3R-molybdenum sulfide selenide (#160), neutral sulfur vacancy defect, S-rich | r2SCAN+rVV10 | energy of formation with atoms fixed at their unrelaxed positions 3.46 eV | ΔM_tot 0.0 Bohr magnetons
CoV2Se4 (C2/m), (20-1) surface, ending in Se over VSe, from the bulk band edges | DFT-HSE06 | ionization potential (IP) 5.57 eV